{"formula": "AlN(0001) surface with 3/4 of the topmost Al atoms terminated by OH and the remaining 1/4 by H2O", "case": "surface O atom (bonded to 2 H and Al; donating 2 H bonds to O; level with the adsorbate-free surface's top heavy atom; O-Al 1.82 Å) beside reacted acetic acid (split into C2H3O2 (on Al) and H (on O)), at a coverage of 1.00/nm²", "xc": "r²SCAN+rVV10", "remark": "the slab has an unscreened polarization field; the surface is metastable, as it has a lower form; other products may be lower", "shortest O–H bond length [Å]": 1.02, "longest O-H bond distance [Å]": 1.03, "shortest H···acceptor distance for H-bonds donated to O [Å]": 1.50}
{"formula": "hydroxylated wz-ZnO(0001) (5.6 μ-OH nm⁻²)", "case": "surface O atom (bonded to 2 H and Zn; donating 2 H bonds to O; 0.6 Å above the adsorbate-free surface's top heavy atom) beside reacted SiH2Cl2 (split into ClH2Si (on O) and Cl (on Zn)), at a coverage of 0.92/nm²", "xc": "r²SCAN+rVV10", "remark": "the slab has an unscreened polarization field; other products may be lower", "shortest O–H bond length [Å]": 0.99, "longest O-H bond distance [Å]": 1.00, "O–Zn bond length [Å]": 2.03, "shortest H···acceptor distance for H-bonds donated to O [Å]": 1.67}